crystal, space group, theory, Pd 4d orbital occupancy per atom, occupied Pd 4d band center relative to the Fermi level [eV], Ti 3d orbital occupancy per atom, occupied Ti 3d band center relative to the Fermi level [eV], Se 4p orbital occupancy per atom, occupied Se 4p band center relative to the Fermi level [eV]
cubic TiPd₃Se₄, P-43m, r2SCAN+rVV10, 9.0, -3.15, 2.9, -2.29, 4.4, -3.72